Computed values

Calculations on Mo(H2O)N adsorbed on Mo/N-terminated β-Mo2N(001) with rev-vdW-DF2 (remark: this method missed its lab check) yield a formation energy w.r.t. Mo(s) + NH3(g) + H2O(g) + H2(g) of 0.20 eV. Calculations on h-BN-like Al0.67Sc0.33N with 8.33% Ga substitution on the cation sublattice, layers constrained to be planar (wz (0001) in-plane lattice, ε∥ = +3%, 1 SQS, Al28Sc16Ga4N48) with HSE06 on r2SCAN+rVV10 geometries (remark: this method missed its lab check) yield a calculated electronic band gap (counting any defect levels) of 2.71 eV. With ωB97M-V without VV10//ωB97X-D3(BJ), we obtain for gaseous Ru(Me-amd)(CO) (name: carbonyl(N,N'-dimethylacetamidinato)ruthenium) a total dipole moment of 3.67 D. Calculations on HI adsorbed on Ru(0001) precovered with 5.9 I per nm² (1.02 nm² cell) with r2SCAN+rVV10//rev-vdW-DF2 (remark: the same calculation in rev-vdW-DF2 missed its lab check on clean surfaces; an adsorbed state may be short-lived) yield a change in adsorption energy relative to the clean surface (positive = weaker binding) of -0.01 eV.